Compound	Space group	Case	Theory	Remark	Surface energy [J/m²]	experimental value
tetragonal YScN2	P4/mmm	(110) surface, 7.1 Å thick film	WC	doubtful: it includes the strain energy of another functional's geometry	1.12	-
low quartz (SiO2)	-	(0001) surface, 9.1 Å thick film	LDA	doubtful: it includes the strain energy of another functional's geometry	2.59	SiO2 (quartz, P3121): mean surface energy = 0.78 J/m² (powder)
orthorhombic ZnSb	Pbca	(001) surface, 8.1 Å film	r2SCAN+SOC	doubtful: it includes the strain energy of another functional's geometry	0.35	-
trigonal MgCdZnO3	P3m1	(11-20) surface, 9.3 Å thick film	MACE-MPA-0 (machine-learned potential)	-	1.26	-
Ba2N	R-3m	(11-20) surface, 11.8 Å film	MACE-MPA-0 (machine-learned potential)	-	0.21	-
tetragonal LaCoSi	P4/nmm	(100) surface, 8.0 Å thick film	MACE-MPA-0 (machine-learned potential)	-	1.10	-
rhombohedral LiSbO3	R-3	(11-20) surface, 10.4 Å thick film	SevenNet-l3i5 (machine-learned potential)	-	1.16	-
hexagonal BaTaS3	P63/mmc	(10-10) surface, 5.9 Å thick film	SevenNet-l3i5 (machine-learned potential)	-	0.16	-
marcasite-type RuSb2	-	(010) surface, 10.0 Å thick film	GGA-PBEsol	-	1.35	-
orthorhombic PdNiSi2	Pmn21	(010) surface, 5.4 Å thick film	GGA-PBEsol	-	1.94	-
Cu3Au-type NbIr3	-	(111) surface, 6.8 Å thick film	PW91	doubtful: it includes the strain energy of another functional's geometry	2.85	-
tetragonal BaAl4	I4/mmm	(100) surface, 6.8 Å thick film	PBEsol+D3(BJ)	doubtful: it includes the strain energy of another functional's geometry	1.23	-